[RPBE] Nb3Te4(10-10) surface (P63/m, no. 176), slab: large: adsorption energy of atomic hydrogen at the GGA-RPBE level = -0.87 eV, adsorption energy of atomic nitrogen at the GGA-RPBE level = -1.66 eV, ΔE_H* − ΔE_N* (RPBE) = 0.792 eV